compound	symmetry	case	theory	remark	result
trigonal barium disilicide	-	(10-11) surface, d_slab = 11.6 Å	hybrid DFT (HSE06)	-	work function 2.94 eV
CoGa2	I4/mmm	-	WC	-	calculated band gap 0.00 eV
YInV2O8	I-4m2, tetragonal	(100) surface, d_slab = 7.0 Å	hybrid DFT (HSE06)	-	ionization potential 8.41 eV
Pb4GeTe5	I4, tetragonal	(110) surface, d_slab = 14.2 Å	hybrid DFT (HSE06)	-	surface energy 0.22 J/m²
ordered Mo3Sb0.5As0.5	Pm-3, cubic	-	hybrid DFT (HSE06)	-	volume 15.5 Å³ per atom
Na2RhF6	P-31m, trigonal	neutral F_i defect, 27-atom simulation cell, with respect to the elemental phases	SevenNet-l3i5+D3(BJ) (machine-learned potential)	-	formation energy 0.32 eV
Ba2P7Br	P21/m, monoclinic	As_P defect (site 5 of 5), 1 in every 28 substituted	hybrid DFT (HSE06)	-	calculated widest gap near the Fermi level 2.279 eV; calculated gap between filled and empty levels 2.279 eV
Cu4Si2Te5Se	P1	-	DFT (LDA)	doubtful: it includes the strain energy of another functional's geometry	energy of mixing from Cu2SiSe3 and Cu2SiTe3 in the Cc structure 18.42 meV/atom
TiSnPtS6	Cm, monoclinic	-	hybrid DFT (HSE06)	-	calculated smallest direct gap 1.753 eV
Zr3Sc3Sn2	Fmmm, orthorhombic	-	hybrid DFT (HSE06)	-	calculated band gap 0.00 eV
TiGa6	P63/mmc, hexagonal	neutral Ti_Ga defect (site 1 of 2), cell size N_atoms = 28	hybrid DFT (HSE06)	doubtful: the average over energy may be far from the value at the Fermi level itself, and can even change the other way	density of states within about 0.4 eV of the Fermi level 0.305 states/eV per atom
Ba2Zn3In2	C2/m	neutral Zn interstitial, 28-atom cell	hybrid DFT (HSE06)	-	density of states within about 0.4 eV of the Fermi level 0.545 states/eV per atom
Hf2ZrO	Pnna, orthorhombic	-	DFT-PBEsol	-	density of states within about 0.4 eV of the Fermi level 0.517 states/eV per atom; shear modulus (Hill average) 87.32 GPa; Young's modulus (Hill average) 220.4 GPa; Poisson's ratio (Hill average) 0.262; longitudinal speed of sound in a polycrystal 4.894 km/s; transverse speed of sound in a polycrystal 2.780 km/s
LaAg9Zn3	P-1, triclinic	Pb_Ag defect (10-fold site), 1 in every 18 substituted	PET-MAD-S 1.6 (machine-learned potential)	-	substitution energy 0.44 eV
VPd12	Im-3	Pt substituting for Pd, 4.17% Pt	rev-vdW-DF2	-	density of states within about 0.4 eV of the Fermi level 1.266 states/eV per atom
ZnIn5Ga4	C2/m, monoclinic	(100) surface, d_slab = 8.4 Å	hybrid DFT (HSE06)	-	work function 4.00 eV